DFT results

According to LDA, orthorhombic Al4RhCoIr (space group Amm2, #38) has a volume of 13.8 A^3/atom.

At the LDA level, the point defect V_Zr^0 (8-fold site) in hexagonal Ga3Zr10Sb3 (space group P-62m, #189) (32 atoms/cell) shows a density of states within about 0.4 eV of the Fermi energy of 0.703 states/eV per atom.

According to r2SCAN, the point defect V_Co^0 in tetragonal AlNiCoRu (space group I-4m2, #119) (32 atoms/cell) has an average outward breathing displacement of the defect's nearest neighbours of -0.028 Å and a maximum atomic displacement in the host lattice of 0.087 Å.

At the HSE06 level, the (001) surface of YAuSi (space group Pnma) (15.4 Å film) (remark: doubtful: it includes the strain energy of another functional's geometry) shows a surface energy σ of 1.69 J/m2.